Relaxed structures from a DFT study of Ge on Y's site next to interstitial O in Y2O3 (Ia-3)

They can include metastable forms and reference structures, such as a clean host or a free molecule. Learned potentials proposed many of the starting structures, and made any amorphous part.

A periodic cell (GeO97Y63, charge +2, net moment 1 μB), relaxed in HSE06:
161
Lattice="0 -10.5872 -10.5872 10.5872 0 10.5872 -10.5872 -10.5872 0" pbc="T T T"
O -1.591 -11.861 -9.436
O -4.13 -14.281 -9.324
O -6.562 -17.054 -8.981
Y -7.928 -18.544 -7.941
Y -4.947 -15.887 -7.943
Y -2.645 -13.25 -7.946
Y -0.334 -10.612 -7.937
O -6.57 -14.731 -6.902
O -4.022 -11.756 -6.909
O 1.271 -9.445 -6.892
O -6.439 -19.611 -6.565
O -4.135 -17.491 -6.562
O -1.152 -12.197 -6.57
O -8.993 -17.162 -6.453
O -3.688 -14.615 -6.457
O -1.614 -9.321 -6.451
Y -5.297 -13.246 -5.643
Y 0.014 -7.946 -5.635
Y -2.651 -16.225 -5.293
Y -7.945 -15.541 -5.301
Y -2.655 -10.947 -5.3
Y 2.655 -10.255 -5.293
Y 0.005 -13.228 -4.953
Y -5.296 -18.53 -4.949
O -3.7 -9.292 -4.177
O -3.692 -19.9 -4.115
O -6.901 -17.153 -4.12
O -1.6 -14.604 -4.14
O 1.609 -11.857 -4.136
O -1.179 -6.871 -4.055
O -1.169 -17.485 -4.005
O -6.461 -14.279 -4.03
O -4.138 -12.179 -4.034
O 1.167 -8.973 -4.023
O -4.033 -17.039 -3.682
O -9.341 -14.719 -3.705
O 1.264 -14.722 -3.68
O -1.266 -11.736 -3.701
O 4.019 -9.428 -3.683
Y -5.647 -15.877 -2.654
Y -0.346 -15.874 -2.654
Y -7.969 -13.231 -2.673
Y -2.649 -13.209 -2.669
Y -4.939 -10.566 -2.661
Y -2.641 -7.935 -2.66
Y -0.347 -5.297 -2.656
Y -2.665 -18.516 -2.634
Y 2.649 -13.226 -2.643
Y 0.349 -10.58 -2.648
Y 5.63 -10.595 -2.646
Y 2.648 -7.938 -2.642
O -1.287 -20.001 -1.584
O 1.257 -17.039 -1.596
O -4.037 -14.69 -1.618
O -6.578 -11.726 -1.632
O 4.022 -11.746 -1.602
O -1.261 -9.409 -1.612
O 1.286 -6.41 -1.585
O -1.155 -14.253 -1.277
O -9.434 -12.185 -1.269
O 1.163 -12.183 -1.267
O -4.121 -8.967 -1.285
O -1.158 -3.693 -1.302
O -6.942 -14.603 -1.205
O 3.69 -14.615 -1.171
O 6.895 -11.864 -1.164
O -3.698 -11.835 -1.179
O 1.608 -9.304 -1.157
O 6.428 -8.995 -1.249
O 4.128 -6.887 -1.201
O -1.594 -6.563 -1.177
O -1.618 -17.121 -1.142
Y -5.367 -13.198 -0.438
Y -0.008 -18.516 -0.334
Y 5.29 -13.242 -0.344
Y 0.02 -7.927 -0.339
Y -2.606 -15.451 -0.058
Y 2.651 -16.231 0.003
Y -7.95 -10.925 -0.005
Y 2.644 -10.928 0.002
Y 7.936 -10.257 0.001
Y -2.64 -10.238 -0.007
Y 2.676 -5.61 0
Y -2.647 -4.957 -0.006
Y 5.268 -8.001 0.347
Y -5.288 -7.943 0.345
Y -0.005 -2.659 0.329
Y 0.022 -13.22 0.351
O 7.16 -6.747 0.873
O 1.6 -14.617 1.159
O -3.97 -13.947 1.191
O -1.603 -11.856 1.191
O -6.885 -9.337 1.164
O 3.675 -9.285 1.173
O -3.684 -6.568 1.155
O 1.62 -4.027 1.156
O 1.163 -17.499 1.276
O -4.744 -15.149 1.265
O -6.454 -12.215 1.25
O 4.13 -12.186 1.268
O -1.138 -8.963 1.268
O 9.405 -8.975 1.297
O 1.268 -6.887 1.281
O -1.266 -14.72 1.614
O 1.273 -11.739 1.606
O -4.011 -9.44 1.603
O 6.557 -9.429 1.624
O -1.254 -4.147 1.59
O 1.283 -1.183 1.615
O 4.309 -6.411 1.878
Y 0.349 -15.896 2.639
Y 2.644 -13.241 2.65
Y -5.613 -10.607 2.632
Y -0.32 -10.549 2.645
Y -2.645 -7.933 2.648
Y 2.639 -2.647 2.603
Y -2.521 -13.198 2.732
Y 4.942 -10.614 2.661
Y 7.973 -8.015 2.676
Y 2.676 -7.939 2.716
Y 0.36 -5.299 2.651
Ge 5.402 -5.328 2.966
O -3.986 -11.777 3.721
O 1.293 -9.408 3.7
O 9.269 -6.474 3.68
O -1.261 -6.446 3.692
O 4.088 -4.324 3.663
O 6.235 -6.713 3.817
O 6.698 -4.161 3.878
O 1.143 -14.283 4.019
O 4.152 -9.008 4.045
O 1.209 -3.694 4.022
O -1.116 -12.152 4.051
O 3.682 -11.866 4.141
O -1.597 -9.308 4.139
O 3.708 -1.338 4.13
O 1.601 -6.565 4.158
Y 5.301 -2.636 4.949
Y -0.008 -7.937 4.968
Y -2.635 -10.902 5.32
Y 2.641 -10.251 5.31
Y 7.936 -5.624 5.266
Y 2.61 -4.973 5.344
Y 0.013 -13.223 5.645
Y 5.239 -7.947 5.652
O 8.913 -4.004 6.359
O 1.59 -11.848 6.455
O 3.67 -6.573 6.467
O 4.128 -3.698 6.533
O 6.441 -1.619 6.549
O 1.154 -8.986 6.578
O 6.554 -6.443 6.807
O -1.28 -11.744 6.913
O 4.025 -9.404 6.898
Y 4.945 -5.294 7.94
Y 7.93 -2.645 7.942
Y 0.328 -10.579 7.954
Y 2.631 -7.944 7.963
O 6.563 -4.149 8.971
O 4.139 -6.899 9.316
O 1.587 -9.312 9.45

A periodic cell (GeO97Y63, charge +1), relaxed in HSE06:
161
Lattice="0 -10.5872 -10.5872 10.5872 0 10.5872 -10.5872 -10.5872 0" pbc="T T T"
O -1.593 -11.868 -9.437
O -4.13 -14.281 -9.325
O -6.562 -17.053 -8.98
Y -7.936 -18.542 -7.941
Y -4.947 -15.886 -7.943
Y -2.645 -13.245 -7.944
Y -0.347 -10.597 -7.934
O -6.57 -14.732 -6.905
O -4.023 -11.762 -6.903
O 1.273 -9.443 -6.892
O -6.441 -19.606 -6.565
O -4.135 -17.493 -6.566
O -1.157 -12.202 -6.566
O -8.994 -17.162 -6.455
O -3.69 -14.619 -6.46
O -1.612 -9.316 -6.456
Y -5.295 -13.242 -5.643
Y -0.007 -7.949 -5.642
Y -2.648 -16.228 -5.294
Y -7.945 -15.542 -5.303
Y -2.651 -10.938 -5.303
Y 2.651 -10.248 -5.29
Y -5.295 -18.53 -4.948
Y 0.001 -13.227 -4.947
O -3.703 -9.293 -4.168
O -3.692 -19.902 -4.126
O -6.904 -17.155 -4.122
O -1.604 -14.606 -4.14
O 1.608 -11.852 -4.135
O -1.186 -6.873 -4.051
O -1.168 -17.485 -4.027
O -6.466 -14.278 -4.034
O -4.139 -12.186 -4.028
O 1.167 -8.968 -4.02
O -4.033 -17.038 -3.69
O -9.346 -14.721 -3.71
O 1.269 -14.711 -3.679
O -1.268 -11.741 -3.691
O 4.021 -9.426 -3.682
Y -5.648 -15.878 -2.651
Y -7.969 -13.232 -2.673
Y -4.94 -10.576 -2.66
Y -2.646 -7.936 -2.659
Y -0.347 -5.302 -2.658
Y -2.656 -18.512 -2.634
Y -0.353 -15.873 -2.646
Y -2.651 -13.233 -2.641
Y 2.648 -13.221 -2.64
Y 0.347 -10.579 -2.646
Y 5.636 -10.586 -2.64
Y 2.657 -7.937 -2.629
O -1.28 -20.005 -1.599
O 1.276 -17.034 -1.602
O -4.047 -14.718 -1.601
O -6.583 -11.731 -1.63
O 4.024 -11.741 -1.599
O -1.264 -9.409 -1.61
O 1.287 -6.413 -1.584
O -1.166 -14.271 -1.265
O -9.438 -12.185 -1.27
O 1.165 -12.179 -1.266
O -4.125 -8.971 -1.281
O 6.441 -8.996 -1.262
O -1.156 -3.694 -1.302
O -1.578 -17.124 -1.195
O -6.959 -14.604 -1.215
O 3.693 -14.612 -1.166
O 6.9 -11.866 -1.166
O -3.702 -11.839 -1.177
O 1.605 -9.302 -1.154
O 4.145 -6.876 -1.199
O -1.595 -6.562 -1.175
Y -5.371 -13.215 -0.421
Y -0.012 -18.513 -0.346
Y 5.292 -13.236 -0.344
Y 0.019 -7.924 -0.339
Y 2.65 -16.23 0.003
Y -2.658 -15.569 0.002
Y -7.953 -10.926 -0.002
Y 2.656 -10.911 0.009
Y 7.942 -10.25 0
Y -2.643 -10.244 -0.009
Y 2.695 -5.614 0.015
Y -2.646 -4.954 -0.005
Y 0.006 -13.237 0.339
Y -5.289 -7.944 0.347
Y -0.003 -2.657 0.334
Y 5.373 -7.92 0.378
O 7.111 -6.735 0.994
O 1.602 -14.616 1.157
O -3.958 -13.941 1.179
O -1.598 -11.856 1.184
O -6.888 -9.331 1.163
O 3.699 -9.27 1.177
O -3.684 -6.568 1.153
O 1.621 -4.028 1.159
O 1.162 -17.494 1.273
O -6.459 -12.194 1.253
O 4.134 -12.184 1.267
O -1.14 -8.966 1.266
O 9.437 -8.994 1.278
O 1.255 -6.889 1.279
O 5.633 -4.382 1.282
O -1.264 -14.729 1.618
O 1.277 -11.737 1.603
O 6.573 -9.459 1.627
O -4.012 -9.441 1.603
O -1.254 -4.148 1.591
O 1.283 -1.186 1.618
O 4.237 -6.369 1.883
Y 0.348 -15.892 2.641
Y 2.645 -13.236 2.645
Y -5.616 -10.605 2.634
Y -0.319 -10.555 2.64
Y -2.643 -7.936 2.646
Y 7.955 -7.933 2.58
Y 2.649 -2.654 2.605
Y -2.527 -13.207 2.718
Y 4.95 -10.6 2.651
Y 2.686 -7.939 2.701
Y 0.364 -5.299 2.652
Ge 5.387 -5.32 2.932
O -3.989 -11.775 3.72
O 1.292 -9.412 3.695
O 9.273 -6.455 3.693
O -1.262 -6.448 3.682
O 4.087 -4.317 3.697
O 6.178 -6.686 3.861
O 6.707 -4.155 3.853
O 1.148 -14.279 4.018
O -1.118 -12.156 4.046
O 4.15 -9.009 4.047
O 1.207 -3.691 4.023
O 3.682 -11.867 4.14
O -1.598 -9.311 4.133
O 3.71 -1.335 4.133
O 1.599 -6.564 4.159
Y 5.302 -2.643 4.944
Y -0.005 -7.937 4.96
Y -2.637 -10.906 5.315
Y 2.643 -10.25 5.303
Y 7.92 -5.625 5.256
Y 2.612 -4.972 5.346
Y 0.009 -13.226 5.641
Y 5.242 -7.941 5.647
O 1.587 -11.85 6.449
O 8.907 -4.006 6.356
O 3.67 -6.571 6.474
O 4.134 -3.693 6.544
O 6.445 -1.621 6.549
O 1.156 -8.985 6.573
O 6.553 -6.444 6.823
O -1.278 -11.747 6.909
O 4.023 -9.409 6.897
Y 0.332 -10.579 7.949
Y 4.945 -5.293 7.943
Y 7.931 -2.645 7.94
Y 2.635 -7.945 7.962
O 6.565 -4.147 8.973
O 4.144 -6.9 9.319
O 1.591 -9.313 9.443

A periodic cell (GeO97Y63, charge +2, net moment 1 μB), relaxed in DD-r2SCAN (26.7% exact exchange):
161
Lattice="0 -10.5661 -10.5661 10.5661 0 10.5661 -10.5661 -10.5661 0" pbc="T T T"
O -1.588 -11.836 -9.416
O -4.122 -14.251 -9.305
O -6.549 -17.019 -8.963
Y -7.912 -18.506 -7.924
Y -4.94 -15.853 -7.927
Y -2.64 -13.222 -7.93
Y -0.331 -10.589 -7.921
O -6.558 -14.7 -6.888
O -4.015 -11.731 -6.895
O 1.269 -9.424 -6.877
O -6.426 -19.571 -6.55
O -1.151 -12.173 -6.556
O -4.127 -17.454 -6.548
O -8.976 -17.126 -6.439
O -3.682 -14.585 -6.443
O -1.609 -9.304 -6.433
Y -5.288 -13.218 -5.629
Y 0.014 -7.929 -5.62
Y -2.646 -16.19 -5.281
Y -7.93 -15.51 -5.289
Y -2.65 -10.925 -5.287
Y 2.65 -10.235 -5.281
Y -5.286 -18.492 -4.939
Y 0.004 -13.201 -4.943
O -3.694 -9.27 -4.172
O -3.685 -19.858 -4.104
O -6.889 -17.117 -4.112
O -1.599 -14.573 -4.129
O 1.605 -11.833 -4.127
O -1.179 -6.853 -4.05
O -1.167 -17.449 -3.995
O -6.449 -14.249 -4.021
O -4.133 -12.153 -4.024
O 1.164 -8.953 -4.014
O -4.026 -17.002 -3.673
O -9.323 -14.687 -3.697
O 1.261 -14.692 -3.671
O -1.265 -11.712 -3.691
O 4.011 -9.407 -3.674
Y -7.952 -13.202 -2.665
Y -2.647 -13.181 -2.662
Y -4.934 -10.543 -2.654
Y -2.637 -7.916 -2.657
Y -0.345 -5.284 -2.652
Y -2.66 -18.476 -2.625
Y -5.635 -15.844 -2.648
Y -0.347 -15.841 -2.644
Y 2.643 -13.199 -2.638
Y 0.346 -10.557 -2.642
Y 5.617 -10.572 -2.64
Y 2.641 -7.919 -2.635
O -1.286 -19.959 -1.578
O 1.253 -17.003 -1.591
O -4.031 -14.66 -1.612
O -6.566 -11.702 -1.627
O 4.013 -11.721 -1.598
O -1.259 -9.387 -1.61
O 1.283 -6.394 -1.58
O -1.157 -14.221 -1.271
O -9.416 -12.16 -1.265
O 1.16 -12.158 -1.264
O -4.113 -8.947 -1.283
O -1.156 -3.683 -1.299
O -6.929 -14.573 -1.201
O 3.682 -14.586 -1.169
O -3.692 -11.811 -1.174
O 6.88 -11.838 -1.161
O 1.604 -9.285 -1.154
O 6.415 -8.974 -1.243
O 4.121 -6.873 -1.199
O -1.592 -6.547 -1.176
O -1.62 -17.083 -1.134
Y -5.356 -13.174 -0.429
Y -0.012 -18.477 -0.329
Y 5.278 -13.214 -0.341
Y 0.02 -7.907 -0.336
Y -2.605 -15.413 -0.054
Y 2.645 -16.196 0.004
Y -7.935 -10.901 -0.002
Y 2.637 -10.904 0.002
Y -2.635 -10.218 -0.006
Y 7.919 -10.237 0.003
Y 2.676 -5.595 0.007
Y -2.643 -4.947 -0.006
Y 5.25 -7.988 0.345
Y -5.277 -7.927 0.343
Y -0.004 -2.653 0.328
Y 0.02 -13.192 0.35
O 7.147 -6.742 0.877
O 1.596 -14.588 1.158
O -3.957 -13.912 1.19
O -1.601 -11.831 1.19
O -6.871 -9.318 1.163
O 3.663 -9.267 1.173
O -3.677 -6.553 1.153
O 1.617 -4.019 1.156
O 1.161 -17.464 1.275
O -4.744 -15.106 1.264
O -6.441 -12.19 1.252
O 4.12 -12.163 1.266
O 9.38 -8.954 1.298
O -1.136 -8.943 1.266
O 1.265 -6.873 1.279
O -1.265 -14.691 1.613
O 1.269 -11.715 1.604
O -4.003 -9.42 1.6
O 6.539 -9.409 1.623
O -1.252 -4.138 1.588
O 1.28 -1.18 1.613
O 4.306 -6.389 1.87
Y 0.346 -15.865 2.635
Y 2.636 -13.215 2.645
Y -5.599 -10.585 2.629
Y -0.319 -10.525 2.641
Y -2.64 -7.916 2.643
Y 0.357 -5.287 2.647
Y 2.636 -2.643 2.602
Y -2.517 -13.172 2.729
Y 4.931 -10.594 2.656
Y 7.949 -8.005 2.684
Y 2.671 -7.919 2.711
Ge 5.389 -5.308 2.948
O 4.081 -4.319 3.649
O -3.979 -11.754 3.715
O 1.29 -9.386 3.693
O 9.247 -6.462 3.671
O -1.259 -6.432 3.686
O 6.215 -6.689 3.793
O 6.677 -4.157 3.855
O 1.138 -14.254 4.011
O -1.113 -12.123 4.046
O 4.145 -8.988 4.035
O 1.206 -3.685 4.016
O 3.672 -11.842 4.134
O -1.595 -9.287 4.131
O 1.598 -6.549 4.15
O 3.701 -1.335 4.124
Y 5.291 -2.633 4.939
Y -0.009 -7.919 4.961
Y 7.916 -5.606 5.248
Y -2.63 -10.876 5.311
Y 2.635 -10.23 5.3
Y 2.605 -4.962 5.333
Y 0.013 -13.193 5.634
Y 5.229 -7.926 5.635
O 8.892 -3.991 6.342
O 1.587 -11.821 6.444
O 3.662 -6.558 6.454
O 4.12 -3.69 6.519
O 6.428 -1.615 6.536
O 1.151 -8.965 6.566
O 6.538 -6.426 6.788
O -1.277 -11.719 6.902
O 4.017 -9.382 6.883
Y 0.326 -10.555 7.94
Y 2.625 -7.926 7.949
Y 4.936 -5.283 7.924
Y 7.914 -2.638 7.926
O 6.549 -4.139 8.953
O 4.13 -6.885 9.298
O 1.582 -9.292 9.433

A periodic cell (GeO97Y63, charge +1), relaxed in DD-r2SCAN (26.7% exact exchange):
161
Lattice="0 -10.5661 -10.5661 10.5661 0 10.5661 -10.5661 -10.5661 0" pbc="T T T"
O -1.591 -11.844 -9.416
O -4.123 -14.252 -9.305
O -6.549 -17.019 -8.96
Y -7.92 -18.505 -7.923
Y -4.939 -15.854 -7.926
Y -2.64 -13.218 -7.927
Y -0.345 -10.576 -7.918
O -6.557 -14.702 -6.89
O -4.016 -11.739 -6.888
O 1.269 -9.424 -6.877
O -6.429 -19.567 -6.55
O -4.128 -17.458 -6.551
O -1.156 -12.177 -6.551
O -8.977 -17.127 -6.44
O -3.683 -14.589 -6.445
O -1.612 -9.296 -6.441
Y -5.285 -13.216 -5.629
Y -0.009 -7.932 -5.627
Y -2.644 -16.193 -5.282
Y -7.931 -15.513 -5.291
Y -2.647 -10.915 -5.29
Y 2.645 -10.23 -5.278
Y -5.285 -18.493 -4.938
Y 0 -13.201 -4.937
O -3.697 -9.274 -4.159
O -3.685 -19.862 -4.115
O -6.891 -17.12 -4.112
O -1.603 -14.576 -4.129
O 1.604 -11.828 -4.125
O -1.166 -17.45 -4.016
O -6.454 -14.249 -4.024
O -4.132 -12.162 -4.018
O 1.163 -8.949 -4.01
O -1.187 -6.858 -4.045
O -4.027 -17.003 -3.68
O -9.328 -14.691 -3.701
O 1.265 -14.682 -3.67
O -1.267 -11.717 -3.681
O 4.012 -9.407 -3.673
Y -7.954 -13.205 -2.665
Y -4.935 -10.555 -2.653
Y -2.643 -7.919 -2.654
Y -0.346 -5.291 -2.653
Y -2.652 -18.475 -2.625
Y -5.637 -15.846 -2.644
Y -0.351 -15.841 -2.637
Y -2.647 -13.207 -2.633
Y 2.642 -13.195 -2.634
Y 0.344 -10.557 -2.639
Y 5.622 -10.564 -2.633
Y 2.651 -7.92 -2.621
O -1.279 -19.965 -1.594
O 1.271 -17 -1.597
O -4.04 -14.689 -1.593
O -6.571 -11.708 -1.625
O 4.015 -11.718 -1.595
O -1.263 -9.389 -1.607
O 1.285 -6.399 -1.579
O -1.165 -14.241 -1.26
O -9.42 -12.161 -1.265
O 1.162 -12.155 -1.262
O -4.117 -8.953 -1.277
O 6.427 -8.977 -1.256
O -1.154 -3.686 -1.298
O -1.579 -17.089 -1.188
O -6.945 -14.575 -1.209
O 3.684 -14.583 -1.163
O -3.697 -11.817 -1.171
O 6.885 -11.841 -1.162
O 4.137 -6.862 -1.196
O -1.594 -6.548 -1.172
O 1.6 -9.283 -1.15
Y -5.36 -13.19 -0.415
Y -0.014 -18.476 -0.34
Y 5.28 -13.209 -0.341
Y 0.019 -7.906 -0.335
Y 2.644 -16.196 0.004
Y -2.656 -15.538 0.007
Y -7.938 -10.903 0.001
Y 2.649 -10.887 0.01
Y -2.638 -10.225 -0.007
Y 7.924 -10.23 0.003
Y 2.694 -5.6 0.022
Y -2.641 -4.945 -0.004
Y 0.004 -13.21 0.339
Y -5.279 -7.929 0.346
Y -0.002 -2.652 0.334
Y 5.358 -7.902 0.379
O 7.089 -6.713 1.004
O 1.598 -14.587 1.156
O -3.953 -13.918 1.182
O -1.597 -11.833 1.183
O -6.875 -9.313 1.163
O 3.69 -9.25 1.176
O -3.677 -6.554 1.152
O 1.618 -4.021 1.159
O 1.159 -17.46 1.272
O -6.445 -12.171 1.254
O 4.124 -12.161 1.266
O 9.415 -8.973 1.279
O -1.14 -8.947 1.265
O 1.252 -6.876 1.279
O 5.614 -4.372 1.286
O -1.262 -14.699 1.616
O 1.273 -11.714 1.602
O -4.005 -9.422 1.602
O 6.558 -9.439 1.626
O -1.252 -4.14 1.59
O 1.28 -1.185 1.618
O 4.231 -6.351 1.883
Y 0.345 -15.861 2.637
Y 2.638 -13.21 2.641
Y -5.603 -10.585 2.632
Y 4.94 -10.579 2.647
Y -0.318 -10.533 2.636
Y -2.639 -7.919 2.642
Y 7.933 -7.917 2.583
Y 0.361 -5.289 2.648
Y 2.648 -2.653 2.603
Y -2.524 -13.183 2.714
Y 2.68 -7.921 2.697
Ge 5.375 -5.309 2.922
O -3.982 -11.755 3.713
O 1.289 -9.392 3.689
O -1.26 -6.435 3.677
O 9.253 -6.441 3.686
O 4.083 -4.315 3.686
O 6.157 -6.667 3.848
O 6.686 -4.155 3.832
O 1.143 -14.25 4.011
O -1.117 -12.13 4.04
O 4.141 -8.991 4.039
O 1.205 -3.684 4.018
O 3.673 -11.843 4.133
O -1.596 -9.292 4.127
O 3.702 -1.334 4.128
O 1.596 -6.551 4.152
Y 5.292 -2.643 4.935
Y -0.006 -7.921 4.954
Y 7.899 -5.61 5.242
Y -2.633 -10.883 5.306
Y 2.637 -10.231 5.294
Y 2.608 -4.964 5.335
Y 0.008 -13.198 5.63
Y 5.232 -7.923 5.632
O 8.886 -3.996 6.342
O 1.584 -11.825 6.438
O 3.662 -6.558 6.461
O 4.125 -3.687 6.53
O 6.431 -1.619 6.536
O 1.153 -8.966 6.562
O 6.538 -6.429 6.808
O -1.276 -11.723 6.898
O 4.015 -9.39 6.884
Y 0.329 -10.557 7.936
Y 2.629 -7.929 7.948
Y 4.936 -5.283 7.929
Y 7.914 -2.639 7.926
O 6.551 -4.138 8.956
O 4.135 -6.887 9.302
O 1.587 -9.295 9.426

A periodic cell (GeO97Y63, charge +2, net moment 1 μB), relaxed in r2SCAN:
161
Lattice="0 -10.6089 -10.6089 10.6089 0 10.6089 -10.6089 -10.6089 0" pbc="T T T"
O -1.595 -11.882 -9.458
O -4.141 -14.307 -9.341
O -6.578 -17.086 -8.998
Y -7.945 -18.582 -7.957
Y -4.961 -15.916 -7.96
Y -2.65 -13.272 -7.963
Y -0.339 -10.622 -7.955
O -6.586 -14.76 -6.918
O -4.029 -11.774 -6.924
O 1.273 -9.463 -6.905
O -6.45 -19.651 -6.581
O -4.146 -17.525 -6.578
O -1.152 -12.215 -6.586
O -9.012 -17.197 -6.466
O -3.696 -14.64 -6.469
O -1.625 -9.327 -6.469
Y -5.308 -13.27 -5.653
Y 0.008 -7.96 -5.645
Y -2.656 -16.254 -5.305
Y -7.961 -15.574 -5.313
Y -2.66 -10.961 -5.312
Y 2.659 -10.275 -5.303
Y -5.308 -18.566 -4.962
Y 0.005 -13.251 -4.967
O -1.603 -14.63 -4.153
O -3.706 -9.31 -4.18
O -3.7 -19.938 -4.129
O -6.916 -17.188 -4.132
O 1.612 -11.88 -4.146
O -1.181 -6.885 -4.058
O -1.169 -17.52 -4.018
O -6.473 -14.306 -4.037
O -4.147 -12.206 -4.04
O 1.167 -8.987 -4.029
O -4.039 -17.07 -3.691
O -9.359 -14.752 -3.714
O 1.27 -14.749 -3.688
O -1.271 -11.757 -3.706
O 4.025 -9.445 -3.69
Y -5.657 -15.91 -2.66
Y -0.34 -15.906 -2.663
Y -7.987 -13.259 -2.679
Y -2.652 -13.242 -2.672
Y -4.95 -10.588 -2.667
Y 0.346 -10.599 -2.653
Y -2.647 -7.951 -2.66
Y -0.345 -5.307 -2.659
Y -2.668 -18.555 -2.644
Y 2.655 -13.25 -2.647
Y 5.639 -10.611 -2.65
Y 2.654 -7.952 -2.644
O -1.289 -20.044 -1.591
O 1.268 -17.07 -1.602
O -4.043 -14.73 -1.614
O 4.027 -11.765 -1.605
O -6.594 -11.749 -1.638
O -1.267 -9.431 -1.612
O 1.29 -6.418 -1.586
O -1.154 -14.289 -1.283
O -9.455 -12.211 -1.273
O 1.163 -12.205 -1.271
O -4.132 -8.988 -1.285
O 6.443 -9.006 -1.256
O -1.158 -3.697 -1.306
O -1.607 -17.162 -1.157
O -6.958 -14.63 -1.206
O 3.697 -14.641 -1.17
O -3.705 -11.865 -1.178
O 6.909 -11.885 -1.164
O 1.61 -9.318 -1.157
O 4.14 -6.894 -1.205
O -1.597 -6.576 -1.174
Y -5.38 -13.223 -0.448
Y -0.004 -18.555 -0.337
Y 5.3 -13.265 -0.341
Y 0.019 -7.941 -0.334
Y -2.612 -15.524 -0.058
Y 2.657 -16.26 0.004
Y -7.965 -10.946 -0.004
Y 2.651 -10.941 0.003
Y -2.646 -10.264 -0.004
Y 7.952 -10.274 -0.001
Y 2.682 -5.619 0.006
Y -2.653 -4.966 -0.004
Y 0.016 -13.25 0.344
Y -5.299 -7.96 0.345
Y -0.005 -2.66 0.329
Y 5.299 -7.99 0.352
O 7.106 -6.706 0.944
O 1.6 -14.644 1.159
O -3.989 -13.984 1.201
O -1.614 -11.89 1.196
O -6.898 -9.357 1.166
O 3.687 -9.294 1.174
O -3.692 -6.582 1.155
O 1.623 -4.031 1.157
O 1.164 -17.534 1.28
O -6.457 -12.246 1.254
O 4.14 -12.207 1.272
O -1.14 -8.984 1.273
O 9.426 -8.983 1.295
O 1.263 -6.901 1.286
O 5.826 -4.568 1.264
O -1.278 -14.76 1.612
O 1.274 -11.76 1.607
O -4.017 -9.462 1.609
O 6.576 -9.442 1.624
O -1.259 -4.154 1.595
O 1.288 -1.179 1.62
O 4.294 -6.41 1.894
Y 0.348 -15.928 2.645
Y -5.62 -10.63 2.639
Y 2.644 -2.652 2.612
Y 2.648 -13.264 2.653
Y -2.517 -13.235 2.747
Y -0.32 -10.571 2.65
Y 4.956 -10.628 2.663
Y 2.679 -7.957 2.72
Y 7.979 -7.997 2.661
Y -2.651 -7.949 2.654
Y 0.358 -5.308 2.658
Ge 5.406 -5.358 2.99
O -3.991 -11.808 3.725
O 1.295 -9.431 3.707
O -1.267 -6.457 3.697
O 9.287 -6.473 3.693
O 4.094 -4.329 3.672
O 6.23 -6.738 3.856
O 6.709 -4.182 3.876
O 1.142 -14.31 4.024
O 1.209 -3.699 4.03
O -1.114 -12.177 4.06
O 3.689 -11.89 4.149
O -1.602 -9.326 4.148
O 4.161 -9.025 4.053
O 3.716 -1.341 4.143
O 1.602 -6.579 4.169
Y -0.009 -7.953 4.979
Y 5.312 -2.644 4.96
Y -2.642 -10.922 5.331
Y 2.647 -10.273 5.32
Y 7.949 -5.635 5.284
Y 2.615 -4.985 5.356
Y 0.013 -13.25 5.656
Y 5.252 -7.965 5.665
O 8.927 -4.007 6.37
O 1.593 -11.874 6.466
O 3.678 -6.587 6.48
O 4.14 -3.704 6.55
O 1.155 -9.002 6.593
O 6.452 -1.62 6.564
O 6.568 -6.456 6.834
O -1.284 -11.765 6.927
O 4.031 -9.429 6.914
Y 0.328 -10.6 7.969
Y 2.639 -7.96 7.98
Y 4.958 -5.304 7.959
Y 7.945 -2.647 7.96
O 6.578 -4.155 8.991
O 4.151 -6.914 9.335
O 1.594 -9.331 9.471
